Simulation summary

With HSE06-D3(BJ)//r²SCAN+rVV10, we obtain for the reaction HfCl3* + F* + HCl(g) → HfCl4* + HF(g) at a top Hf atom (originally bonded to 6 F; already out on the surface, 6.3 Å from its lattice site) on fluorinated m-HfO2(-111) with 18.3 F/nm² (rebuilt surface, 1.31 nm² simulation cell) (remark: not checked against measurements; a state may be metastable; includes a rearrangement of the surface; the surface has many rebuilt forms, and lower ones may exist; the surface is metastable, as it has a lower form) a reaction energy of the ligand's uptake of 0.36 eV.

Calculations on the reaction Zr* + F* + iPrOH(g) → Zr(OiPr)* + HF(g) at the added Zr atom (originally bonded to 6 F) on β-ZrF4(100) with one extra ZrF4 unit (1.54 nm² supercell) with HSE06-D3(BJ)//r²SCAN+rVV10 (remark: not checked against measurements) yield a reaction energy of the ligand's uptake of 0.01 eV.